{"formula": "thermal ALD of Mo5Si3 on Si-terminated Mo5Si3(110) from Mo((CH3)3CN)2(N(CH3)2)2, then SiHCl3, then H2", "case": "doses: 10 Pa for 2 s then 100 Pa for 10 s then 100 Pa for 10 s, with 5 s purges", "xc": "a mean-field microkinetic model on rev-vdW-DF2 (worse than guessing on published processes)", "remark": "this model missed its lab check; growth from the precursor alone may be false; the model has no sink for the precursor's carbon, so any that stays limits growth; some by-products' volatility is assumed; saturation is unsure, as dense layers rebuild the surface; no growth of Mo5Si3, with solid Si3N4 favoured; that may be false, as this functional puts deposition too far uphill; not yet steady", "net Mo growth per cycle (300 °C) [atoms/nm²]": 0.00, "net Si growth per cycle (300 °C) [atoms/nm²]": 0.016}
{"formula": "fcc Ir Σ3(112)[1-10] symmetrical tilt grain boundary with Mg solute", "case": "A = 0.72 nm² per solute", "xc": "PBEsol", "remark": "the same calculation in r2SCAN missed its lab check", "segregation energy from a substitutional site in bulk Ir (negative if bound) (most stable site) [eV]": -0.09}
{"formula": "gaseous InMe2(SMe)", "case": "name: (methanethiolato)dimethylindium", "xc": "binary-encounter-Bethe (BEB) theory on G0W0 levels//ωB97X-D3(BJ)", "remark": "not checked against measurements", "total electron-impact ionization cross section at 70 eV [Å²]": 18.7, "total electron-impact ionization cross section at 100 eV [Å²]": 17.9, "total electron-impact ionization cross section at 200 eV [Å²]": 14.0, "total electron-impact ionization cross section at 500 eV [Å²]": 8.21, "total electron-impact ionization cross section at 1000 eV [Å²]": 4.99}
{"formula": "near-interface V_O–N defect in the m-HfO2(001)/a-SiO2 stack", "case": "within monoclinic HfO2, 0.8 Å away from interface no. 2", "xc": "r2SCAN", "remark": "one site in one model; not checked against measurements", "binding energy (positive if bound) relative to a free N atom (charge +1 before and after) [eV]": 4.17, "binding energy (positive if bound) relative to a free N atom (charge 0 before and after) [eV]": 5.87, "binding energy (positive if bound) relative to a free N atom (charge -1 before and after) [eV]": 8.70, "binding energy (positive if bound) relative to a free N atom (Fermi level at the CBM of monoclinic HfO2) [eV]": 8.70}